Simulation summary

CoH(PF3)4_ad → CoH(PF3)3_ad + PF3_ad on Co-precovered CoSi2(111) (Si-term., 6.1 Co_ad/nm²), A = 1.49 nm²; optB88-vdW//rev-vdW-DF2 (remark: the same calculation in rev-vdW-DF2 missed its lab check on clean surfaces' barriers; an adsorbed state may be short-lived; the program warned about an electronic state; no saddle, as the path falls straight to the products; further bonds break past the saddle); energy of the highest point on the proposed path relative to the adsorbed reactant 0.10 eV